{"formula": "monoclinic CaEu2NbO6", "sg": "#14", "case": "151Eu Mössbauer spectrum", "xc": "r2SCAN meta-GGA", "Eu isomer shift relative to EuF3 [mm/s]": -5.8}
{"formula": "rhombohedral CeEuN2", "sg": "#166", "case": "151Eu Mössbauer spectrum", "xc": "r2SCAN meta-GGA", "Eu isomer shift relative to EuF3 [mm/s]": -5.6, "quadrupolar coupling constant at the Eu nucleus [mm/s]": -6.66, "EFG V_zz (Eu) [×10²¹ V/m²]": -5.30, "europium electric field gradient (EFG) asymmetry parameter": 0.00}
{"formula": "RbEuBeF6", "sg": "P21/m", "case": "151Eu Mössbauer spectrum", "xc": "r2SCAN meta-GGA", "Eu isomer shift relative to EuF3 [mm/s]": 1.9}
{"formula": "tetragonal Eu2Sc2Ge2O", "sg": "#139", "case": "151Eu Mössbauer spectrum", "xc": "r2SCAN meta-GGA", "Eu isomer shift relative to EuF3 [mm/s]": -8.7, "quadrupolar coupling constant at the Eu nucleus [mm/s]": 3.06, "EFG V_zz (Eu) [×10²¹ V/m²]": 2.44, "europium electric field gradient (EFG) asymmetry parameter": 0.00}
{"formula": "LaEuI4", "sg": "C2/c", "case": "151Eu Mössbauer spectrum", "xc": "r²SCAN+rVV10", "Eu isomer shift relative to EuF3 [mm/s]": -14.5, "quadrupolar coupling constant at the Eu nucleus [mm/s]": -4.98, "EFG V_zz (Eu) [×10²¹ V/m²]": -3.96, "europium electric field gradient (EFG) asymmetry parameter": 0.51}
{"formula": "tetragonal Fr2EuH4", "sg": "#139", "case": "151Eu Mössbauer spectrum", "xc": "r²SCAN+rVV10", "Eu isomer shift relative to EuF3 [mm/s]": -10.3, "quadrupolar coupling constant at the Eu nucleus [mm/s]": -1.87, "EFG V_zz (Eu) [×10²¹ V/m²]": -1.49, "europium electric field gradient (EFG) asymmetry parameter": 0.00}
{"formula": "monoclinic RbEuPSe4", "sg": "#11", "case": "151Eu Mössbauer spectrum", "xc": "r²SCAN+rVV10", "Eu isomer shift relative to EuF3 [mm/s]": -12.2, "quadrupolar coupling constant at the Eu nucleus [mm/s]": -9.22, "EFG V_zz (Eu) [×10²¹ V/m²]": -7.33, "europium electric field gradient (EFG) asymmetry parameter": 0.58}
{"formula": "EuIn2", "sg": "P63/mmc", "case": "151Eu Mössbauer spectrum", "xc": "r2SCAN meta-GGA", "Eu isomer shift relative to EuF3 [mm/s]": -10.4, "quadrupolar coupling constant at the Eu nucleus [mm/s]": -1.31, "EFG V_zz (Eu) [×10²¹ V/m²]": -1.04, "europium electric field gradient (EFG) asymmetry parameter": 0.00}
{"formula": "cubic EuC10", "sg": "#204", "case": "151Eu Mössbauer spectrum", "xc": "r2SCAN meta-GGA", "Eu isomer shift relative to EuF3 [mm/s]": -14.3, "quadrupolar coupling constant at the Eu nucleus [mm/s]": -7.03, "EFG V_zz (Eu) [×10²¹ V/m²]": -5.59, "europium electric field gradient (EFG) asymmetry parameter": 0.65}
{"formula": "trigonal SrEuAg2Sb2", "sg": "#164", "case": "151Eu Mössbauer spectrum", "xc": "r²SCAN+rVV10", "Eu isomer shift relative to EuF3 [mm/s]": -11.7, "quadrupolar coupling constant at the Eu nucleus [mm/s]": 1.47, "EFG V_zz (Eu) [×10²¹ V/m²]": 1.17, "europium electric field gradient (EFG) asymmetry parameter": 0.00}
{"formula": "orthorhombic TlEu2Se3", "sg": "#71", "case": "151Eu Mössbauer spectrum", "xc": "r²SCAN+rVV10", "Eu isomer shift relative to EuF3 [mm/s]": -8.1, "quadrupolar coupling constant at the Eu nucleus [mm/s]": -2.02, "EFG V_zz (Eu) [×10²¹ V/m²]": -1.61, "europium electric field gradient (EFG) asymmetry parameter": 0.89}
{"formula": "tetragonal EuCo2Si2", "sg": "#139", "case": "151Eu Mössbauer spectrum", "xc": "r2SCAN meta-GGA", "Eu isomer shift relative to EuF3 [mm/s]": -5.5, "quadrupolar coupling constant at the Eu nucleus [mm/s]": -10.81, "EFG V_zz (Eu) [×10²¹ V/m²]": -8.60, "europium electric field gradient (EFG) asymmetry parameter": 0.00}
{"formula": "Na2CaEuF8", "sg": "I-4m2", "case": "151Eu Mössbauer spectrum", "xc": "r2SCAN meta-GGA", "Eu isomer shift relative to EuF3 [mm/s]": 8.7}
{"formula": "tetragonal EuBi2", "sg": "#141", "case": "151Eu Mössbauer spectrum", "xc": "r²SCAN+rVV10", "Eu isomer shift relative to EuF3 [mm/s]": -10.3, "quadrupolar coupling constant at the Eu nucleus [mm/s]": -1.76, "EFG V_zz (Eu) [×10²¹ V/m²]": -1.40, "europium electric field gradient (EFG) asymmetry parameter": 0.92}
{"formula": "C9H10EuN3O9", "sg": "P-1", "case": "151Eu Mössbauer spectrum", "xc": "r²SCAN+rVV10", "Eu isomer shift relative to EuF3 [mm/s]": 1.5}
{"formula": "monoclinic EuCl2F", "sg": "#15", "case": "151Eu Mössbauer spectrum", "xc": "r2SCAN meta-GGA", "Eu isomer shift relative to EuF3 [mm/s]": -0.4}